Simulation summary

We ran transition-state theory on r2SCAN+rVV10 (no better than guessing on published processes) on the initial uptake of MoO2Cl2 after the inhibitor (dimethylamino)trimethylsilane (100 Pa; a full layer wherever it stays) on bare Mo(110) versus amorphous Si2N2O with 1.7 NH2, 3.4 OH and 3.4 NH per nm² (10 Pa precursor partial pressure) (remark: this method missed its lab check on sticking probabilities; first steps on ideal surfaces, not a film's selectivity; one patch of a glass that a learned potential made; the slab has a lower form; this approach missed its lab check on selectivity; uptake on Mo(110) may be too high) and found that its log10 of the uptake rate on Mo(110) over that on Si2N2O (250 °C) is 13.7, its log10 of the uptake rate on Mo(110) over that on Si2N2O (400 °C) is 11.9 and its log10 of the uptake rate on Mo(110) over that on Si2N2O (550 °C) is 10.7.